Computed values

gas-phase DI channel e⁻ + SeH(NiPr2) → 2e⁻ + Se(NiPr2)⁺ + H
functional: ωB97M-V//ωB97X-D3(BJ)
remark: not checked against measurements
thermochemical threshold at 0 K: 9.95 eV

amorphous SiO2 (low density), reaction Si-O + H2 → Si-H + H-O of one molecule with one Si-O bond, for one 1.64 Å Si–O bond selected for low product energy, attacked Si coordinated by 4 O, leaving O by 2 Si, Si–O–Si angle 134°
functional: r²SCAN+rVV10
remark: not checked against measurements; the glass is a bond-switching model
reactant complex energy with respect to the isolated molecule and the empty glass: -0.10 eV

diamond-cubic germanium, C–H complex (C_Ge–H_i), at the measured lattice, charge 0, C3v symmetry, local vibrational mode: the 3rd highest of 4, 2-fold degenerate
functional: r2SCAN meta-GGA
harmonic frequency ω: 540 cm-1
harmonic vibrational frequency (64-site supercell, single k-point): 544 cm-1
harmonic frequency with the defect's H replaced by D: 515 cm-1
harmonic wavenumber ν̃ with the defect's carbon-12 atom replaced by carbon-13: 522 cm-1

rutile SnO2 (P42/mnm), Al on Sn's site, net spin 1 μB at charge 0 and 0 μB at charge -1
functional: HSE06 hybrid DFT
remark: the carrier changes its orbital on the way; such barriers missed their lab check, and real ones can be far lower
classical electron capture barrier at charge 0 from the configuration coordinate diagram: 0.13 eV

hydroxylated monoclinic HfO2(001), with 7.6 bridging OH per nm², then modified (OH replaced by Br: 0.9 per nm²), recoil ejection of HfBr from the surface, HfBr recoiling as a unit along the outward normal, bound to the surface by 6 Hf–O bonds, its Hf initially 2.44 Å below the uppermost atom, 1.06 nm² supercell at 0 K
functional: r2SCAN meta-GGA
mean Hf-O bond length between it and the substrate before the kick: 2.12 Å
intra-group Hf-Br bond length in the unkicked structure: 2.81 Å
group Bader charge q_Bader before recoil: 1.92 e
net atomic charge from Bader analysis of the Hf atom about to be kicked: 2.63 e
mean Bader charge on the bonded O neighbors before the kick: -1.32 e

thermal atomic layer deposition of NiSi2 from NiCl2, followed by SiCl4 and then H2, on the Si-terminated NiSi2(111) surface, doses: 10 Pa for 2 s then 100 Pa for 10 s then 100 Pa for 10 s, with 5 s purges
functional: a mean-field microkinetic model on RPBE//rev-vdW-DF2 (worse than guessing on published processes)
remark: this model missed its lab check; growth may be false or begin too cold, as the functionals may put it too far downhill; growth from the precursor alone may be false; some by-products' volatility is assumed; saturation is unsure, as dense layers rebuild the surface; no growth of NiSi2
net Ni atom uptake per ALD cycle at 100 °C: 0.00 atoms/nm²
net Si atom uptake per ALD cycle at 100 °C: 0.00 atoms/nm²

formation of Ti5Si3(s) + 10 SiH2F2(g) + 3 H2(g) + 13 CH4(g) from 5 TiF4(g) + 13 SiH3CH3(g)
functional: CCSD(T) with measured sublimation enthalpies and rev-vdW-DF2's formation energy of the solid
enthalpy of reaction at 298 K: -10.10 eV

HZO (Pc, monoclinic), oxygen divacancy (V_O–V_O), Hf2Zr1-coordinated O site (⟨d⟩ 2.11 Å) and Hf2Zr2-coordinated O site (⟨d⟩ 2.19 Å), net magnetization 0 μB at charge -2, 1 μB at charge -3
functional: DD-r²SCAN
remark: one charge is never the lowest (negative U)
charge-state transition level (2-/3-) referenced to the VBM: 5.73 eV
charge-state transition level (2-/3-) under the CBM: 0.60 eV

β-Si3N4(0001) with 6.0 NH2 and 6.0 NH per nm², reaction N-H* + Si(NCO)4 → N-Si(NCO)3* + HNCO (first ligand exchange), 1.50 nm² cell
functional: r²SCAN+rVV10
remark: not checked against measurements
reactant Ead (negative for exothermic adsorption): -0.69 eV
reaction energy from separated reactants to separated products: -0.52 eV
pre-desorption reaction energy E_rxn (vs. separated reactants): -1.05 eV
energy of desorption of the volatile reaction product: 0.53 eV

surface-hydroxylated α-Al2O3(0001) with bridge-bonded OH at an areal density of 15.3 nm⁻², band of the bend of OH bonded to two Al (the lower in wavenumber of 2 such; 2 modes per cell) at the reacting site before the step O-H* + RuCp2 → O-Ru(C5H5)* + CpH, 1.4 nm² supercell
functional: DFT (PBEsol)
remark: not checked against measurements; less sure, as it couples to atoms that were held; rough, from few k-points
integrated IR absorption intensity per cell, summed over both in-plane polarisations: 680 km/mol

WO2Cl2* dissociation into WO2Cl* and Cl* on the Si-terminated (112) surface of tetragonal WSi2 with 12.1 preadsorbed O atoms per nm², 1.24 nm² surface supercell
functional: r²SCAN+rVV10//rev-vdW-DF2
remark: the same calculation in rev-vdW-DF2 missed its lab check on clean surfaces' barriers; the surface itself rearranges; the layer rearranges into a higher form than its reference, and a lower one may exist; an adsorbed state may be short-lived; it may split as it lands; the saddle has no imaginary mode on a rigid slab; may include a further rebuilding of the surface
transition-state energy relative to the adsorbed reactant: 1.27 eV

Bi adatom on single-layer 1T-SnS2
functional: DFT (PBEsol)
remark: the same calculation in r2SCAN+rVV10 missed its lab check on metal adatoms
adatom binding energy relative to the free atom (negative = bound): -1.676 eV